First-principles data

HNMe2 adsorbed on hydroxylated monoclinic ZrO2(001), with 7.5 bridging OH per nm², undissociated, 0.93 molecules/nm² / r2SCAN+rVV10 / shortest N(adsorbate)-Zr(surface) bond length 2.50 Å / largest adsorption-induced change in C-N bond length 0.022 Å